r²SCANh run on LuO₈ScV₂ [I4̄, no. 82] (remark: doubtful: it includes the strain energy of another functional's geometry) finished: mixing enthalpy with respect to I41/a LuVO₄ and I41/a ScVO₄ = 6.512 meV per atom